densified amorphous SiO2, one HF molecule, at one cell's lowest site, centred 2.58 Å from the nearest atom of the undisturbed glass, closest contact H to O 1.66 Å by PBE0-D3(BJ) on r2SCAN+rVV10 geometries (remark: not checked against measurements; the glass is a bond-switching model) => binding energy of the dissolved species in the host (free gas as zero, negative if bound) -0.40 eV
the reaction Ti(CH3)2* + H* → Ti(CH3)* + CH4* on Si-terminated C49-TiSi2(021) (axes a < c < b) by harmonic transition-state theory on r2SCAN+rVV10//rev-vdW-DF2 (remark: the same calculation in rev-vdW-DF2 missed its lab check on barriers; the barrier may be far too high, as the path may not begin at the reactant's lowest pose; the path may not begin at the reactant's pose) => log10 of the reverse rate coefficient in s⁻¹ per surface site at 300 °C, for unit coverages of the reacting species 1.3